amorphous InGaZnO4 (cooled at 3 K/ps), In atom (neighbours O at 2.02, 2.08, 2.29 and 2.53 Å; nearest metal Zn at 3.23 Å; 2.04 Å from the defect) with the most spin in its sphere at an O vacancy (charge +1; the missing O was bonded to 2 In and 1 Zn; nearest metals In at 2.0 Å, In at 2.1 Å, Zn at 2.1 Å, Ga at 2.9 Å and Zn at 3.4 Å); r2SCAN (remark: not checked against measurements; a learned potential made the glass; this method's Ga and In couplings were 30 to 70% too small in two measured radicals; the isotropic part lacks core polarization; this form is never the stable one in HSE06); isotropic part of the ¹¹⁵In hyperfine tensor 3284 MHz; principal hyperfine parameter Aii of ¹¹⁵In (smallest in magnitude) 3221 MHz; intermediate-magnitude principal value of the ¹¹⁵In hyperfine tensor 3224 MHz; largest-magnitude eigenvalue of the In-115 hyperfine matrix 3405 MHz
amorphous mixed oxide of indium, gallium and zinc in the atomic proportions 5:1:6, In atom (neighbours O at 2.13, 2.15, 2.15, 2.20, 2.22 and 2.42 Å; nearest metal Zn at 3.02 Å; 4.27 Å from the defect) at an O vacancy (charge +1; the missing O was bonded to 1 In, 1 Ga and 2 Zn; nearest metals Zn at 1.8 Å, Zn at 1.8 Å, In at 2.6 Å, Ga at 2.9 Å and Zn at 3.5 Å); LAK on r²SCAN geometries (remark: not checked against measurements; a learned potential made the glass; it may ionize in a larger cell; the isotropic part lacks core polarization; this form is never the stable one in HSE06); isotropic part of the ¹¹⁵In hyperfine tensor 57.3 MHz; principal hyperfine parameter Aii of ¹¹⁵In (smallest in magnitude) 56.9 MHz; intermediate-magnitude principal value of the ¹¹⁵In hyperfine tensor 57.1 MHz; largest-magnitude eigenvalue of the In-115 hyperfine matrix 57.9 MHz
amorphous mixed oxide of indium, gallium and zinc in the atomic proportions 3:1:1, In atom (neighbours O at 2.04, 2.21, 2.21, 2.23 and 2.29 Å; H at 1.90 Å; nearest metal In at 3.02 Å; 1.9 Å from the defect) at an O vacancy holding one H (charge 0; as H on metal; the missing O was bonded to 3 In; nearest metals In at 1.9 Å, In at 2.1 Å, In at 2.5 Å, Zn at 2.6 Å and In at 3.6 Å); r2SCAN (remark: not checked against measurements; a learned potential made the glass; this method's Ga and In couplings were 30 to 70% too small in two measured radicals; the isotropic part lacks core polarization; this form is never the stable one in HSE06); isotropic part of the ¹¹⁵In hyperfine tensor 163 MHz; principal hyperfine parameter Aii of ¹¹⁵In (smallest in magnitude) 151 MHz; intermediate-magnitude principal value of the ¹¹⁵In hyperfine tensor 152 MHz; largest-magnitude eigenvalue of the In-115 hyperfine matrix 185 MHz
amorphous mixed oxide of indium, gallium and zinc in the atomic proportions 3:2:1, In atom (neighbours O at 2.05, 2.07, 2.23 and 2.52 Å; nearest metal Ga at 2.96 Å; 2.4 Å from the defect) with the most spin in its sphere at an O vacancy holding one H (charge 0; as H on metal; the missing O was bonded to 2 In, 1 Ga and 1 Zn; nearest metals Ga at 1.9 Å, In at 2.4 Å, Zn at 2.5 Å, In at 2.6 Å and In at 3.6 Å); HSE06 on r²SCAN geometries (remark: not checked against measurements; a learned potential made the glass; it may ionize in a larger cell; this method's Ga and In couplings were 30 to 70% too small in two measured radicals; the isotropic part lacks core polarization; this form is never the stable one in HSE06); isotropic part of the ¹¹⁵In hyperfine tensor 5352 MHz; principal hyperfine parameter Aii of ¹¹⁵In (smallest in magnitude) 5245 MHz; intermediate-magnitude principal value of the ¹¹⁵In hyperfine tensor 5251 MHz; largest-magnitude eigenvalue of the In-115 hyperfine matrix 5561 MHz